First-principles data

According to PBEsol, a (11-20) slab of CrTi2ZrN4 in #160 (d_slab = 7.6 Å) has a surface energy σ of 2.74 J/m^2. At the PET-MAD-S 1.6 (machine-learned potential) level, a (110) slab of Fr2NaAlCl6 in #225 (d_slab = 14.6 Å) shows a surface energy σ of 0.26 J/m^2.